Calculated properties

Ir3Zr5C (P6_3/mcm) / a learned potential, Reuss's bound at 300 K, on a structure that the potential relaxed and DFT didn't / Reuss bulk modulus at 300 K by a learned potential 180 GPa
OsAcPO (P4/nmm) / PET-MAD, Reuss's bound at 300 K (on a structure that the potential relaxed and DFT didn't) / Reuss bulk modulus at 300 K by a learned potential 84 GPa
Zr5BBi3 (P6_3/mcm) / a learned potential, Reuss's bound at 300 K, on a structure that the potential relaxed and DFT didn't / Reuss bulk modulus at 300 K by a learned potential 109.6 GPa
PbSr2K2O5 (P-1) / a learned potential, Reuss's bound at 300 K, on a structure that the potential relaxed and DFT didn't / Reuss bulk modulus at 300 K by a learned potential 73.7 GPa
GaHo2Ge2 (P4/mbm) / a learned potential, Reuss's bound at 300 K, on a structure that the potential relaxed and DFT didn't / Reuss bulk modulus at 300 K by a learned potential 70.8 GPa
InCd4Cu3Pd2 (P4/mmm) / a learned potential, Reuss's bound at 300 K, on a structure that the potential relaxed and DFT didn't / Reuss bulk modulus at 300 K by a learned potential 97.4 GPa
La2Hg2Cd12Zn3 (R-3m) / a learned potential, Reuss's bound at 300 K, on a structure that the potential relaxed and DFT didn't / Reuss bulk modulus at 300 K by a learned potential 65.8 GPa
Y3Ru (Pnma) / a learned potential, Reuss's bound at 300 K, on a structure that the potential relaxed and DFT didn't / Reuss bulk modulus at 300 K by a learned potential 63.5 GPa
PbHgSr (P6_3mc) / PET-OMAD, Reuss's bound at 300 K (on a structure that the potential relaxed and DFT didn't) / Reuss bulk modulus at 300 K by a learned potential 28 GPa
BaPt4Ge12 (Im-3) / a learned potential, Reuss's bound at 300 K, on a structure that the potential relaxed and DFT didn't / Reuss bulk modulus at 300 K by a learned potential 110.4 GPa
SrAu4Cd2 (I4/mmm) / a learned potential, Reuss's bound at 300 K, on a structure that the potential relaxed and DFT didn't / Reuss bulk modulus at 300 K by a learned potential 88.7 GPa
CoGdO3 (R-3c) / a learned potential, Reuss's bound at 300 K, on a structure that the potential relaxed and DFT didn't / Reuss bulk modulus at 300 K by a learned potential 208.3 GPa
Hf9Mg4Li2N14 (P-3m1) / a learned potential, Reuss's bound at 300 K, on a structure that the potential relaxed and DFT didn't / Reuss bulk modulus at 300 K by a learned potential 193 GPa
TlPdCa (P-62m) / PET-OMAD, Reuss's bound at 300 K, on a structure that the potential relaxed and DFT didn't / Reuss bulk modulus at 300 K by a learned potential 66.8 GPa
AlOsSc2 (Fm-3m) / PET-OMAD, Reuss's bound at 300 K (on a structure that the potential relaxed and DFT didn't) / Reuss bulk modulus at 300 K by a learned potential 122 GPa
Ni7Ca4Ge6 (Im-3m) / a learned potential, Reuss's bound at 300 K, on a structure that the potential relaxed and DFT didn't / Reuss bulk modulus at 300 K by a learned potential 79 GPa
Zr3Ti2Ir3N (P63/mcm) / a learned potential, Reuss's bound at 300 K, on a structure that the potential relaxed and DFT didn't / Reuss bulk modulus at 300 K by a learned potential 206.5 GPa
GaPd (P2_13) / a learned potential, Reuss's bound at 300 K, on a structure that the potential relaxed and DFT didn't / Reuss bulk modulus at 300 K by a learned potential 144.1 GPa
ZnNi3N (Pm-3m) / PET-OMAD, Reuss's bound at 300 K (on a structure that the potential relaxed and DFT didn't) / Reuss bulk modulus at 300 K by a learned potential 196 GPa
Nb2BN (Cmcm) / PET-OMAD, Reuss's bound at 300 K (on a structure that the potential relaxed and DFT didn't) / Reuss bulk modulus at 300 K by a learned potential 257 GPa
HfMgSi (P4/nmm) / a learned potential, Reuss's bound at 300 K, on a structure that the potential relaxed and DFT didn't / Reuss bulk modulus at 300 K by a learned potential 103.5 GPa
OsPrC2 (Amm2) / PET-OMat, Reuss's bound at 300 K (on a structure that the potential relaxed and DFT didn't) / Reuss bulk modulus at 300 K by a learned potential 120 GPa
SrNi12B6 (R-3m) / a learned potential, Reuss's bound at 300 K, on a structure that the potential relaxed and DFT didn't / Reuss bulk modulus at 300 K by a learned potential 172.5 GPa
Zr5Hf (P-62m) / a learned potential, Reuss's bound at 300 K, on a structure that the potential relaxed and DFT didn't / Reuss bulk modulus at 300 K by a learned potential 98.6 GPa